DFT results

amorphous Hf0.66Si0.21Al0.13OxNy (N/(N+O) = 0.1); r2SCAN+rVV10 (remark: a learned potential made the glass; this method failed its lab check; its conductivities tend to be low); Allen-Feldman thermal conductivity at 600 K 0.903 W/m-K
amorphous Si63Ca37 oxynitride with 52% N; r2SCAN+rVV10 (remark: a learned potential made the glass; this method failed its lab check; its conductivities tend to be low); Allen-Feldman thermal conductivity at 100 K 0.436 W/m-K; Allen-Feldman thermal conductivity at 150 K 0.626 W/m-K; Allen-Feldman thermal conductivity at 200 K 0.759 W/m-K; Allen-Feldman thermal conductivity at 250 K 0.854 W/m-K; Allen-Feldman thermal conductivity at 400 K 1.02 W/m-K; Allen-Feldman thermal conductivity at 500 K 1.07 W/m-K
amorphous Zn63Ga37 oxide; r2SCAN+rVV10 (remark: a learned potential made the glass; this method failed its lab check; its conductivities tend to be low); Allen-Feldman thermal conductivity at 100 K 0.470 W/m-K; Allen-Feldman thermal conductivity at 150 K 0.595 W/m-K; Allen-Feldman thermal conductivity at 200 K 0.676 W/m-K; Allen-Feldman thermal conductivity at 250 K 0.730 W/m-K; Allen-Feldman thermal conductivity at 400 K 0.814 W/m-K; Allen-Feldman thermal conductivity at 500 K 0.839 W/m-K
amorphous La0.46Hf0.31Al0.23O1.655; r2SCAN+rVV10 (remark: a learned potential made the glass; this method failed its lab check; its conductivities tend to be low); Allen-Feldman thermal conductivity at 100 K 0.394 W/m-K; Allen-Feldman thermal conductivity at 150 K 0.530 W/m-K; Allen-Feldman thermal conductivity at 200 K 0.628 W/m-K; Allen-Feldman thermal conductivity at 250 K 0.695 W/m-K; Allen-Feldman thermal conductivity at 400 K 0.800 W/m-K; Allen-Feldman thermal conductivity at 500 K 0.832 W/m-K